crystal & space group & method & remark & calculated band gap on the k-point mesh, which may exceed the true gap (0 if below 0.1 eV) [eV] \\
\hline
LiNiVO$_{4}$ & Imma & DFT-r2SCAN & - & 2.22 \\
NaVOF$_{3}$ & C2/m & PBE+U & - & 2.85 \\
K$_{3}$Cr$_{2}$O$_{2}$F$_{7}$ & C2/c & PBE+U & - & 1.12 \\
Lu$_{3}$V$_{3}$Sb$_{4}$ & I$\bar{4}$3d & DFT-PBE & - & 0.00 \\
Li$_{3}$CrF$_{6}$ & P$\bar{4}$n2 & PBE+U & - & 4.14 \\
MgCoNbO4 & P4122 & DFT-r2SCAN & - & 0.53 \\
Ca$_{2}$Ni$_{3}$Ge$_{2}$ & Pmma & DFT-PBE & - & 0.00 \\
Pb5ZrCr4O15 & Cmm2 & PBE+U & - & 0.60 \\
MgCoGa3O7 & Cmme & PBE+U & - & 1.29 \\
EuMn4Al8 & I4/mmm & PBE+U & - & 0.00 \\
Li4Cr5Sn3O16 & Cm & PBE+U & - & 0.25 \\
BaLuV$_{2}$O$_{6}$ & Cmmm & PBE+U & - & 0.15 \\
RbKMnF$_{5}$ & C2/m & DFT-r2SCAN & - & 0.00 \\
FeCr$_{2}$BiO$_{8}$ & P$\bar{3}$m1 & DFT-r2SCAN & - & 0.00 \\
hexagonal Co6 Er1 Ge2 Sn4 & P6/mmm & DFT-PBE & 4f levels left out & 0.00 \\
AgTl4MnF9 & Pmc21 & DFT-r2SCAN & - & 1.40 \\
MnAl$_{4}$Sn & C222$_{1}$ & DFT-PBE & - & 0.00 \\
VBi4Al7O18 & P2 & DFT-r2SCAN & - & 0.91 \\
Nb$_{9}$Os$_{4}$Fe$_{2}$ & Cmm2 & DFT-PBE & - & 0.00 \\
Li2Cr2TeO6 & C2/m & PBE+U & - & 1.10 \\
Ag$_{5}$Sb$_{2}$Ni$_{3}$O$_{10}$ & P$\bar{1}$ & DFT-r2SCAN & - & 0.00 \\
TmMn$_{3}$Fe$_{4}$O$_{12}$ & Immm & PBE+U & 4f levels left out & 1.28 \\
LiPd$_{2}$FeO$_{4}$ & P4/nmm & PBE+U & - & 1.12 \\
Ni$_{5}$ReO$_{8}$ & Cm & DFT-r2SCAN & - & 0.25 \\
NbMn$_{10}$Bi$_{5}$ & I422 & DFT-PBE & - & 0.00 \\
HoNi2Sb2 & P4/nmm & DFT-PBE & 4f levels left out & 0.00 \\
CsRbCr$_{2}$F$_{8}$ & Pmmn & DFT-r2SCAN & - & 2.37 \\
LiGeVO$_{4}$ & Cmcm & PBE+U & - & 2.35 \\
Co$_{2}$Os$_{2}$O$_{7}$ & Fd$\bar{3}$m & PBE+U & - & 0.00 \\
KCrMnO$_{4}$ & Pnma & DFT-r2SCAN & - & 0.00 \\
Mn$_{5}$SnGe$_{2}$ & Pbam & DFT-PBE & - & 0.00 \\
CdCo2O4 & Fd-3m & PBE+U & - & 1.96 \\